Hf1 O2 (Pca2_1), complex formed by a carbon dopant on an oxygen site and a strontium dopant on a hafnium site (C_O–Sr_Hf), minimum-energy configuration at every charge state by HSE06 (remark: the supercell may bias an open shell's anisotropy; not checked against measurements) => change in formation energy at a hydrostatic volume change of -1.5% (charge +1, Fermi level at the valence band top) 324 meV, change in formation energy at a hydrostatic volume change of +1.5% (charge +1, Fermi level at the valence band top) -329 meV, change in formation energy at -2% biaxial strain in the (001) plane (charge +1, Fermi level at the valence band top) 442 meV, change in formation energy at +2% biaxial strain in the (001) plane (charge +1, Fermi level at the valence band top) -456 meV, change in formation energy at -1% strain under uniaxial stress along [100] (charge +1, Fermi level at the valence band top) 117 meV, change in formation energy at +1% strain under uniaxial stress along [100] (charge +1, Fermi level at the valence band top) -120 meV